Calculated properties

## rhombohedral Bi3InSe6 (R3m)
AMSET (on HSE06's bands) results
mobility of electrons in the photodiode: 169.5 cm²/(V s)
mobility of holes in the photodiode: 65.6 cm²/(V s)

## pyrochlore Tm2Sn2O7
AMSET (on r2SCAN's bands) results
mobility of electrons in the photodiode: 62.1 cm²/(V s)
mobility of holes in the photodiode: 5.3 cm²/(V s)

## trigonal K2SnAs2S6 (P-3)
AMSET (on r2SCAN's bands) results
mobility of electrons in the photodiode: 29.0 cm²/(V s)
mobility of holes in the photodiode: 3.2 cm²/(V s)

## orthorhombic LaTeI (Pmmn)
AMSET (on r2SCAN's bands) results
mobility of electrons in the photodiode: 2.1 cm²/(V s)
mobility of holes in the photodiode: 16.2 cm²/(V s)

## orthorhombic Li3BiO4 (Pmn21)
AMSET (on r2SCAN's bands) results
mobility of electrons in the photodiode: 43.2 cm²/(V s)
mobility of holes in the photodiode: 4.7 cm²/(V s)

## cubic HgIn2O4 (Fd-3m), wavelength: 610, thickness: 2000, diameter: 50, bias: 3, gap: HSE06, bands: semilocal, hole mobility: 20
AMSET (on r2SCAN's bands) results
remark: with an input set by hand
mobility of electrons in the photodiode: 293.3 cm²/(V s)

## beta-MgMoO4
AMSET (on r2SCAN's bands) results
mobility of electrons in the photodiode: 2.4 cm²/(V s)
mobility of holes in the photodiode: 2.2 cm²/(V s)

## BiSbSe3 (Pnma)
AMSET (on HSE06's bands) results
mobility of electrons in the photodiode: 47.5 cm²/(V s)
mobility of holes in the photodiode: 7.9 cm²/(V s)

## CuAlS2 (R-3m), wavelength: 250, thickness: 2000, diameter: 50, bias: 3, gap: HSE06, bands: semilocal
AMSET (on r2SCAN's bands) results
mobility of electrons in the photodiode: 227.2 cm²/(V s)
mobility of holes in the photodiode: 62.6 cm²/(V s)

## rhombohedral YInSe3 (R3m)
AMSET (on HSE06's bands) results
mobility of electrons in the photodiode: 126.7 cm²/(V s)
mobility of holes in the photodiode: 20.9 cm²/(V s)

## monoclinic Mg3Al14O24 (Cm)
AMSET (on r2SCAN's bands) results
mobility of electrons in the photodiode: 241.0 cm²/(V s)
mobility of holes in the photodiode: 3.9 cm²/(V s)

## monoclinic Hg3HfTe2Cl6 (P21/c)
AMSET (on r2SCAN's bands) results
mobility of electrons in the photodiode: 1.6 cm²/(V s)
mobility of holes in the photodiode: 0.8 cm²/(V s)

## monoclinic HfTeO5 (C2/c), wavelength: 248, thickness: 2000, diameter: 80, bias: 5, gap: HSE06, bands: semilocal, shift: -0.54
AMSET (on r2SCAN's bands) results
remark: with an input set by hand
mobility of electrons in the photodiode: 50.3 cm²/(V s)
mobility of holes in the photodiode: 8.2 cm²/(V s)

## monoclinic Sb4(P2Se6)3 (P21/c)
AMSET (on r2SCAN's bands) results
mobility of electrons in the photodiode: 6.3 cm²/(V s)
mobility of holes in the photodiode: 2.6 cm²/(V s)

## Sm2Ge2O7 (C2/m)
AMSET (on r2SCAN's bands) results
mobility of electrons in the photodiode: 24.8 cm²/(V s)
mobility of holes in the photodiode: 1.2 cm²/(V s)

## Cs2Zr(BO3)2 (R-3m)
AMSET (on r2SCAN's bands) results
mobility of electrons in the photodiode: 8.3 cm²/(V s)
mobility of holes in the photodiode: 4.2 cm²/(V s)

## orthorhombic Sr3In2P4 (Pnnm)
AMSET (on r2SCAN's bands) results
mobility of electrons in the photodiode: 216.2 cm²/(V s)
mobility of holes in the photodiode: 59.9 cm²/(V s)